Simulation summary

| compound | case | method | remark | result |
|---|---|---|---|---|
| a-InGaZnO4 | O atom (bonded to 2 In and 2 Zn; to 2 In and 1 Zn without the defect; 2.60 Å from the defect) at an O vacancy holding two H (charge 0; as one H on metal and a hydroxyl; the missing O was bonded to 3 In; nearest metals In at 2.0 Å, In at 2.2 Å, In at 2.3 Å, Zn at 3.0 Å and In at 3.2 Å) | LAK on r²SCAN geometries | such values missed their lab check; a learned potential made the glass; includes a lasting rearrangement of the glass | ¹⁷O QCC (C_Q) 2.60 MHz |
| gas-phase ion-pair formation e⁻ + P(NMe2) → P⁻ + NMe2⁺ (rearranged) + e⁻ | - | B2GP-PLYP-D3(BJ)//ωB97X-D3(BJ) | not checked against measurements | thermochemical threshold Eth(0 K) 7.85 eV |
| bare Rh(111) | band of the symmetric Rh-O stretch of O bonded to three Rh (2 modes per cell) at the reacting site after the step O2 → O* + O* (O2 dissociates at its O-O bond), 1.0 nm² cell | r²SCAN+rVV10 | such values missed their lab check in r2SCAN+rVV10; the product may have lower forms | ν̃_harm of the band's lowest-wavenumber component 532 cm⁻¹; harmonic wavenumber of the highest mode in the band 545 cm⁻¹ |
| 6-layer stack of BN in Ab Bc Ca Ab Ca Bc stacking | stacking written from the bottom layer up, anion sites capitalized | HSE06-D3(BJ) on r²SCAN+rVV10 geometries | not checked against measurements | Δφ (electrostatic potential in vacuum, above minus below) 118.8 mV; out-of-plane 2D polarisation (positive upwards) 1.052 pC/m |